Computed values

tetragonal lithium antimonide LiSb (space group P4/mmm, tetragonal), Ga-on-Li substitution, substituted fraction x = 1/16 by rev-vdW-DF2 => ΔE<sub>sub</sub> 1.37 eV
palladium telluride PdTe<sub>2</sub>, (10-10)-oriented film, ~10 Å thick, outermost Te replaced by Se by GGA-PBEsol => work function Φ 5.28 eV